Crystal & Case & Theory & Remark & Result \\
\hline
clean (100)-oriented TiN surface & reaction Ru(tmm)(CO)3 → Ru(tmm)(CO)2* + CO* (Ru(tmm)(CO)3 = tricarbonyl(trimethylenemethane)ruthenium) at a full inhibitor layer of 1-octanethiol (bound by OctSH → C8H17S* + ½ H2; 5.6 per nm²), less one molecule per cell,, 1.78 nm² supercell, gas pressure 10 Pa & transition-state theory on r2SCAN+rVV10 & not checked against measurements; a higher saddle may lie on the way; from a constrained structure, not a true saddle; its electronic state is in doubt; the product can fall back, so it assumes a further step that takes 1 s; the reference layer relaxed to a lower form; with estimated vibrations & log10 of the net rate per site in s⁻¹, ignoring competing reactions (150 °C) -32.3; log10 of the net rate per site in s⁻¹, ignoring competing reactions (250 °C) -28.8; log10 of the net rate per site in s⁻¹, ignoring competing reactions (350 °C) -26.3 \\
clean (110) surface of tungsten & reaction MoO2(acac)2 → C10H13MoO6* + H* (by C-H scission; MoO2(acac)2 = bis(acetylacetonato)dioxomolybdenum) at a full inhibitor layer of aniline (bound by aniline → C6H6N* + ½ H2; 2.7 per nm²), less one molecule per cell,, 1.48 nm² supercell, gas pressure 10 Pa & transition-state theory on r2SCAN+rVV10 & not checked against measurements; assumes that the H is carried off; with estimated vibrations & log10 of the net rate per site in s⁻¹, ignoring competing reactions (150 °C) 3.4; log10 of the net rate per site in s⁻¹, ignoring competing reactions (250 °C) 4.1; log10 of the net rate per site in s⁻¹, ignoring competing reactions (350 °C) 4.1 \\
(001)-oriented monoclinic HfO$_{2}$ with an aminated surface of 3.8 NH$_{2}$ bridges and 3.8 OH bridges per nm² & reaction C4H9S* + H* → BuSH at a full inhibitor layer of butanethiol (bound by BuSH + NH2* → C4H9S* + NH3; 3.8 per nm²), A = 1.06 nm² per cell & transition-state theory on ωB97M-V//r2SCAN+rVV10 & r2SCAN+rVV10 missed its lab check on layers' densities and losses; a lower path may exist; the slab has a lower form & log10 of the net rate per site in s⁻¹, ignoring competing reactions (150 °C) -2.7; log10 of the net rate per site in s⁻¹, ignoring competing reactions (250 °C) 1.4; log10 of the net rate per site in s⁻¹, ignoring competing reactions (350 °C) 4.0; log10 of the net rate per site in s⁻¹, ignoring competing reactions (450 °C) 5.5 \\
dehydrated surface of amorphous SiO$_{2}$ bearing strained, exposed Si centers and 1.4 free OH groups per square nanometer & reaction [C6H5N]H* + Ru(EtCp)2 → [C6H5N]Ru(EtCp)* + EtCpH (Ru(EtCp)2 = bis(ethylcyclopentadienyl)ruthenium) at a full inhibitor layer of aniline (bound by aniline → C6H6N* + H*; 1.4 per nm²), 1.45 nm² supercell, gas pressure 10 Pa & transition-state theory on HSE06-D3(BJ)//r2SCAN+rVV10 & not checked against measurements; one patch of a glass that a learned potential made; the slab has a lower form; with estimated vibrations & log10 of the net rate per site in s⁻¹, ignoring competing reactions (150 °C) -29.1; log10 of the net rate per site in s⁻¹, ignoring competing reactions (250 °C) -24.2; log10 of the net rate per site in s⁻¹, ignoring competing reactions (350 °C) -20.8 \\
clean (111) surface of copper & reaction Ta(NtBu)(NMe2)3 → C10H26N4Ta* + H* (by C-H scission; Ta(NtBu)(NMe2)3 = (tert-butylimido)tris(dimethylamido)tantalum) at a full inhibitor layer of butanethiol (bound by BuSH → C4H9S* + ½ H2; 6.1 per nm²), less one molecule per cell,, 1.48 nm² supercell, gas pressure 10 Pa & transition-state theory on optB88-vdW//r2SCAN+rVV10 & not checked against measurements; a product has no bond to the surface, and might desorb; a surface atom is drawn up, over an unknown barrier; an unconfirmed saddle; assumes that the H is carried off; its electronic state is in doubt; with estimated vibrations & log10 of the net rate per site in s⁻¹, ignoring competing reactions (150 °C) -23.9; log10 of the net rate per site in s⁻¹, ignoring competing reactions (250 °C) -20.3; log10 of the net rate per site in s⁻¹, ignoring competing reactions (350 °C) -17.8 \\
clean (0001) surface of ruthenium & reaction Ru(tmm)(CO)3 → Ru(tmm)(CO)2* + CO* (Ru(tmm)(CO)3 = tricarbonyl(trimethylenemethane)ruthenium) at a full inhibitor layer of butyltrihydroxysilane (bound by Si(nBu)(OH)3 → SiC4H11O3* + ½ H2; 5.1 per nm²), less one molecule per cell,, 1.57 nm² supercell, gas pressure 10 Pa & transition-state theory on optB88-vdW//r2SCAN+rVV10 & not checked against measurements; from a constrained structure, not a true saddle; the product can fall back, so it assumes a further step that takes 1 s; the reference layer relaxed to a lower form; the top may be a constrained point on the way into the layer; with estimated vibrations & log10 of the net rate per site in s⁻¹, ignoring competing reactions (150 °C) -20.4; log10 of the net rate per site in s⁻¹, ignoring competing reactions (250 °C) -19.3; log10 of the net rate per site in s⁻¹, ignoring competing reactions (350 °C) -18.4 \\